Calculated properties

According to HSE, SbF3 (space group R3m) has a calculated least direct gap of 6.95 eV. According to r²SCAN, SrSnGeO5 (space group C2/c) has an electron effective mass of 0.36 electron masses. At the r²SCAN level, orthorhombic In8HoNa (space group Amm2, no. 38) (remark: 4f levels left out) shows a calculated band gap of 0.00 eV. At the HSE level, tetragonal Sc2Au2BaO5 (space group P4/mmm, no. 123) shows a calculated band gap of 0.00 eV.